First-principles data

GGA-PBEsol gives RuAsP in Pmn21, No. 31 an isotropic shear modulus μ (Hill approximation) of 128.8 GPa, an E_VRH of 314.3 GPa, a Poisson's ratio (Hill) of 0.220, a longitudinal sound velocity vl (polycrystalline) of 6.946 km/s and a shear sound speed (polycrystalline) of 4.163 km/s.
MACE-MPA-0 (machine-learned potential) gives GdLaRu4Si4 in Cmmm a formation energy from the elements of -0.90 eV per atom.